First-principles data

crystal; case; functional; remark; specific resistance added to the clean boundary's [fΩ m²]; specific resistance [fΩ m²]; mean electron reflection probability [%]; Landauer conductance per area [×10¹⁵ S/m²]
Ti at the Σ3 (112)[1-10] symmetric tilt grain boundary (coherent twin) in bcc W; substituting for W, 2.71 solute atoms per nm²; LAK + Landauer transport; "the same calculation in r2SCAN missed its lab check on pure metals' clean boundaries; the solute hardly binds there; the solute's site lies off the boundary plane; may not be converged"; 0.24; 1.35; 49.6; 0.3685